{"formula": "intermetallic Mg3PdPt2", "sg": "P4/mmm, no. 123", "xc": "DFT (r2SCAN)", "volume [Å³ per atom]": 16}